Simulation summary

1. Cd4Zn3HgSe4Te4 (Cm): MACE-MPA-0+D3(BJ) (machine-learned potential) maximum phonon frequency at Γ (simulation cell) 210.8 cm-1, mixing energy relative to CdZnSeTe and CdHgSeTe in the R3m structure -1.866 meV atom⁻¹
2. MgV2O4 (Imma), Sb substituting for Mg, 1 in 4: optB88-vdW mean density of states in a window of roughly ±0.4 eV centred on E<sub>F</sub> 0.403 states/eV per atom, spin polarization around the Fermi energy 95.41 %, total spin moment per cell 17 μ_B, largest atomic spin magnetic moment 2.118 μ_B
3. tetragonal MoLu<sub>2</sub>O<sub>6</sub> (I-42m, No. 121): r2SCAN+rVV10 calculated band gap 3.6 eV
4. tetragonal ZrTi<sub>2</sub>HfO<sub>8</sub> (I-4, No. 82): MACE-MPA-0 (machine-learned potential) (remark: doubtful: the cell and its end members may not have kept one structure) mixing energy relative to Hf<sub>3</sub>ZrO<sub>8</sub> and Ti<sub>3</sub>ZrO<sub>8</sub> in the I-42m structure -61.63 meV atom⁻¹
5. orthorhombic BaRbBr<sub>3</sub> (Pmmn, No. 59): hybrid DFT (HSE06) unit-cell edge length a 4.983 Å, length of lattice vector b 7.955 Å, lattice parameter c 10.42 Å, density ρ 3.719 g/cm3, average distance from each atom to its closest neighbor 3.244 Å, closest atom–atom distance 3.160 Å
6. (100) monoclinic Lu<sub>2</sub>O<sub>3</sub> surface, film 11.2 angstroms in thickness: r2SCAN+D3(BJ)-ATM electron affinity χ 1.7 eV; vs experiment: Lu2O3 (Ia-3): electron affinity = 2 eV
7. CdZn3Se4 (I-42m): Stillinger-Weber (force field) stiffness matrix element C44 32.43 GPa, VRH Poisson's ratio 0.300, polycrystalline P-wave velocity 4.364 km s⁻¹, transverse acoustic velocity v<sub>T</sub> in polycrystalline form 2.333 km s⁻¹, Debye temperature from elastic constants 269.3 K
8. tetragonal SnSrS<sub>2</sub>F (P4/nmm, No. 129), neutral sulfur antisite on the tin site, 40-atom host supercell, chemical potentials taken from the elemental phases: DFT (r2SCAN) (remark: doubtful) formation enthalpy 1.8 eV